First-principles data

Task: estimate the r²SCAN result for HfVInC (space group P63mc).
Answer: unscreened plasma energy of free electrons 2.72 eV, least unscreened plasma energy over polarisations 1.22 eV, lowest plasmon 16.49 eV, sunlight absorbed by an opaque piece 47 %, daylight through a 10 nm film 22 % and width of hyperbolic range 0.10 eV

Task: estimate the r²SCAN result for Ca2CuAu2 (space group Immm).
Answer: unscreened plasma energy of free electrons 5.20 eV, least unscreened plasma energy over polarisations 4.18 eV, lowest plasmon 8.42 eV, plasmonic quality −ε1/ε2 at 633 nm 1.8, sunlight absorbed by an opaque piece 31 % and daylight through a 10 nm film 52 %